At the DFT (PBEsol) level, the band of the Hf-O stretch of OH bonded to Hf (the 3rd highest in wavenumber of 3 such; one mode per cell) at the reacting site after the step O-Hf(C5H5)(OH)2* + H2O → O-Hf(OH)3* + CpH (earlier: HfCp(NMe2)3 binds at O-H and loses NMe2 as HNMe2, then H2O replaces the grafted group's NMe2 with OH, releasing HNMe2 (twice)) on hydroxylated (101) face of α-cristobalite SiO2 with 4.9 OH nm⁻² present as single silanols (1.6 nm² cell) (remark: not checked against measurements; the product may have lower forms; less sure, as it couples to atoms that were held; rough, from few k-points) shows an infrared intensity (per cell, summed over both in-plane directions) of 120 km/mol.